Computed values

r2SCAN meta-GGA run on Zr₂RhGe (Pmc2₁, #26) finished: free-carrier plasma frequency = 2.61 eV, rms Fermi velocity ⟨v_F²⟩^(1/2) = 2.35 ×10⁵ m/s, interconnect figure of merit ρλ = 20.2 ×10⁻¹⁶ Ω m², minimum plasma frequency = 1.90 eV, maximum Drude plasma frequency = 3.11 eV, product of resistivity and electron mean free path along the most favourable axis = 15.5 ×10⁻¹⁶ Ω m²
r2SCAN shifted to the HSE06 gap run on CsRuV₂O₈ (C2/m, #12) finished: index of refraction at 589 nm for light polarized 25° from the c-axis = 2.24, n (λ = 589 nm, E at 20° to a) = 2.31, refractive index n along [010] at λ = 589 nm = 2.68
r2SCAN meta-GGA run on LaAuIn (Pnma, #62) finished: La-5d N(EF) per eV per La atom = 0.97, La-4f N(EF) per eV per La atom = 0.13, Au-5d N(EF) per eV per Au atom = 0.10, In-5s N(EF) per eV per In atom = 0.035, In-5p N(EF) per eV per In atom = 0.88
HSE06 hybrid DFT run on BaMnV2O8 (P-3) finished: calculated VBM–CBM gap = 3.67 eV
r2SCAN meta-GGA run on Sc4GaAl3 (R-3m) finished: free-carrier plasma frequency = 3.52 eV, rms Fermi velocity ⟨v_F²⟩^(1/2) = 4.96 ×10⁵ m/s, interconnect figure of merit ρλ = 21.5 ×10⁻¹⁶ Ω m², minimum plasma frequency = 3.49 eV, maximum Drude plasma frequency = 3.53 eV, product of resistivity and electron mean free path along the most favourable axis = 21.4 ×10⁻¹⁶ Ω m²
r2SCAN meta-GGA run on SrAu2Ge (Cmcm) finished: Im ε_inter at ħω = 0.5 eV = 24, Im ε_inter at ħω = 0.75 eV = 35, Im ε_inter at ħω = 1 eV = 32, Im ε_inter at ħω = 1.25 eV = 31, Im ε_inter at ħω = 1.5 eV = 19, Im ε_inter at ħω = 2 eV = 17
r2SCAN meta-GGA run on MnFe₃ (I4/mmm, #139) (remark: metallic, and in good metals electrons carry most of the heat) finished: Pugh's ratio B/G = 2.57, P-wave velocity VP = 5.44 km/s, shear-wave speed cs = 2.75 km/s, Debye sound velocity vD = 3.09 km/s, Debye temperature θD = 398 K, theoretical minimum κL = 1.1 W/m-K
r2SCAN meta-GGA run on Ba₂AuIn (P4/mmm, #123) finished: Ba 5p orbital occupancy per atom = 6.0, centroid of the occupied Ba 5p PDOS (EF = 0) = -14.08 eV, Au 5d orbital occupancy per atom = 9.9, centroid of the occupied Au 5d PDOS (EF = 0) = -4.32 eV, In 5s orbital occupancy per atom = 1.7, centroid of the occupied In 5s PDOS (EF = 0) = -4.88 eV
r2SCAN+rVV10 run on Ba(OH)Cl·4H₂O (P1̄, #2) finished: absolute value of the nuclear quadrupole coupling constant of chlorine = 1.59 MHz, Cl NQR frequency ν_NQR (highest line) = 0.820 MHz
r2SCAN+rVV10 run on C15H18O3S2 (Cc) finished: calculated direct band gap = 2.59 eV
r2SCAN meta-GGA run on SrRhRuO₆ (P312, #149) finished: shear elastic modulus = 40.1 GPa, Young's modulus of elasticity = 106 GPa, Poisson's coefficient ν = 0.33, D_calc = 5.22 g/cc, bulk modulus = 87.4 GPa, universal elastic anisotropy index = 1.2
r2SCAN+rVV10 run on Cs₂Np₂VSe₆ (C2/m, #12) finished: absolute local spin moment on Np including SOC = 3.02 Bohr magnetons, absolute local spin moment on V including SOC = 2.35 Bohr magnetons, net spin moment μS from a spin-orbit calculation = 8.75 μB per formula unit